r2SCAN predicts that an O atom (neighbours Ga at 1.96 Å (which has 5 O), Zn at 2.00 Å (4 O), In at 2.08 Å (4 O); 2.62 Å from the defect) at an O vacancy holding one H (charge +1; as H on metal; the missing O was bonded to 1 Ga and 2 Zn; nearest metals Ga at 1.5 Å, Zn at 2.0 Å, Zn at 2.6 Å, Ga at 2.9 Å and Ga at 2.9 Å) in amorphous InGaZnO4 quenched at 3 K/ps (remark: not checked against measurements; a learned potential made the glass; includes a lasting rearrangement of the glass; without the cell's charged background, about 0.2 eV higher per unit of positive charge; with the core hole its sign may differ) has an O 1s binding energy shift without final-state effects, relative to the O average in the defect-free film of -0.34 eV and a defect-induced initial-state shift in the O 1s binding energy of the same atom of -0.33 eV.